HgO2 (space group C2/m) by r²SCAN+rVV10 => mean phonon frequency (Hg) 91 cm-1, mean phonon frequency (O) 394 cm-1
InSiS3 (space group C2/m), 300 K by r²SCAN+rVV10 => frequency below which heat is carried (50%) 66 cm-1, frequency below which heat is carried (90%) 242 cm-1
SrCuScTe2S (space group Cmcm), conduction electrons by r²SCAN + spin-orbit coupling (remark: The undoped crystal's own electrons and holes change the coefficient by 10 μV/K or more up to 10¹⁸ per cm³ at 600 K and up to 10¹⁹ at 900 K, and the second set's often at heavier doping and lower temperature too. Those values hang on the gap, and on giving electrons and holes the same relaxation time. r2SCAN usually makes a gap too narrow. HSE06 gives these bands a gap of 0.90 eV) => highest power factor over relaxation time (with a coefficient of at least 100 microvolt per K, 600 K) 9.7 ×10¹⁰ W/(m K² s)
BaSrO2 (space group P4/mmm) by r²SCAN => volume 19.4 Å³/atom
ScWN3 (space group R3c) by r²SCAN => highest phonon frequency 961 cm-1, mean phonon frequency 394 cm-1, Debye temperature of the mean phonon frequency 757 K, widest phonon gap 64 cm-1, zero point energy 73.3 meV/atom, isochoric specific heat at 298 K 0.337 J/(g K)
α-cristobalite GeO2, 300 K by r²SCAN => cubic forces at classical thermal displacements percent of harmonic 15, four phonon percent of heat carrying phonons scattering 33, tunnelling percent of conductivity 6
KPaAs2 (space group R-3m) by r²SCAN+rVV10 => vibrational free energy (50 K) 23 meV/atom, vibrational free energy (100 K) 18 meV/atom, vibrational free energy (200 K) -6 meV/atom, vibrational free energy (298 K) -41 meV/atom, vibrational free energy (600 K) -193 meV/atom, vibrational free energy (1000 K) -455 meV/atom
MnI2 (space group P-3m1), 300 K by r²SCAN+U+rVV10 => median speed (heat carriers along the best direction) 1.3 km/s, median lifetime (heat carriers along the best direction) 5.9 ps
MgAl2TiO6 (space group R3) by HSE => electronic permittivity 3.70, refractive index 1.92, birefringence 0.062, reflectance below the gap 0.100, electronic polarisability 10.5 Å³ per formula unit
CsSmGeS4 (space group P212121) by r²SCAN (remark: signs depend on the cell's orientation) => second-harmonic coefficient (d14) 0.55 pm/V
Ba2S3 (space group I41md), p-type carriers by r²SCAN + spin-orbit coupling => Seebeck coefficient at 900 K (doping 1e+18 per cm³) 731 μV/K, Seebeck coefficient at 900 K (doping 1e+19 per cm³) 533 μV/K, Seebeck coefficient at 900 K (doping 1e+20 per cm³) 334 μV/K, Seebeck coefficient at 900 K (doping 1e+21 per cm³) 138 μV/K
Ba2CoReO6 (space group Fm-3m) by r²SCAN+U => formation energy -2.43 eV/atom
Sr5Cu2O8 (space group I4/mmm) by r²SCAN => electronic permittivity 4.58, ionic permittivity 9.34, refractive index 2.14, birefringence 0.345, reflectance below the gap 0.132, electronic polarisability 27.5 Å³ per formula unit
Mg3TeO6 (space group R3) by r²SCAN => isochoric specific heat at 298 K 0.603 J/(g K)
Te2Se (space group P63mc), at 300 K by r²SCAN+rVV10 => cubic forces at classical thermal displacements percent of harmonic 18, four phonon percent of heat carrying phonons scattering 10, tunnelling percent of conductivity 7
ordered Bi2Te1.5Se1.5 (space group Cm), p-type carriers by HSE06 + spin-orbit coupling => highest power factor over relaxation time (300 K) 15 ×10¹⁰ W/(m K² s), highest power factor over relaxation time (600 K) 29 ×10¹⁰ W/(m K² s), highest power factor over relaxation time (900 K) 37 ×10¹⁰ W/(m K² s)
Ga2AlSb3 (space group I-4m2), conduction electrons by HSE06 + spin-orbit coupling => Seebeck coefficient at 600 K (doping 1e+18 per cm³) -542 μV/K, Seebeck coefficient at 600 K (doping 1e+19 per cm³) -348 μV/K, Seebeck coefficient at 600 K (doping 1e+20 per cm³) -167 μV/K, Seebeck coefficient at 600 K (doping 1e+21 per cm³) -62 μV/K
Au2SnS3 (space group Cmc21), conduction electrons by HSE06 + spin-orbit coupling => Seebeck coefficient at 600 K (doping 1e+18 per cm³) -622 μV/K, Seebeck coefficient at 600 K (doping 1e+19 per cm³) -424 μV/K, Seebeck coefficient at 600 K (doping 1e+20 per cm³) -235 μV/K, Seebeck coefficient at 600 K (doping 1e+21 per cm³) -78 μV/K
Ba4InIrO8 (space group Cmmm) by r²SCAN => rms displacement along one axis at 0 K (Ba) 0.036 Å, rms displacement along one axis at 0 K (In) 0.031 Å, rms displacement along one axis at 0 K (Ir) 0.026 Å, rms displacement along one axis at 0 K (O) 0.063 Å
Mg2GaVO6 (space group R3) by r²SCAN => powder d 8.92 pm/V, largest d with pump and harmonic polarised alike 12.3 pm/V, Miller ratio 0.170 pm/V
La2Pt2O5 (space group P42/m) by r²SCAN => energy above hull 0.0 meV/atom, cohesive energy 6.09 eV/atom, density 9.73 g/cm³, formation energy with spin-orbit coupling -2.373 eV/atom
LaAg2Zn3 (space group P6/mmm) by r²SCAN => superconducting gap 0.24 meV, gap spread 74 %, London penetration depth 49 nm, coherence length 360 nm, Sommerfeld coefficient with phonon enhancement 10 mJ/(K² mol of formula units), states of both spins at Fermi level 0.46 per eV per atom
ordered Mg0.5Cd0.5Se (space group Pmc21), p-type carriers by HSE06 + spin-orbit coupling => Seebeck coefficient at 900 K (doping 1e+18 per cm³) 704 μV/K, Seebeck coefficient at 900 K (doping 1e+19 per cm³) 506 μV/K, Seebeck coefficient at 900 K (doping 1e+20 per cm³) 311 μV/K, Seebeck coefficient at 900 K (doping 1e+21 per cm³) 138 μV/K
Na3Y(CO3)3 (space group Ama2) by r²SCAN (remark: signs depend on the cell's orientation) => piezoelectric stress coefficient (e15) -0.10 C/m², piezoelectric stress coefficient (e24) -0.27 C/m², piezoelectric stress coefficient (e31) -0.16 C/m², piezoelectric stress coefficient (e32) -0.28 C/m², piezoelectric stress coefficient (e33) 0.07 C/m²